## hydroxylated α-cristobalite SiO2(101) (single silanols, 4.9 OH/nm²), band of the O-H stretch of weakly hydrogen-bonded OH bonded to Si (one mode per cell) at the reacting site before the step O-SiH2I* + H2O → O-SiH2(OH)* + HI (earlier: SiH2I2 binds at O-H and loses I as HI), 1.6 nm² cell
GGA-PBEsol results
average bond length for the stretching mode: 0.982 Å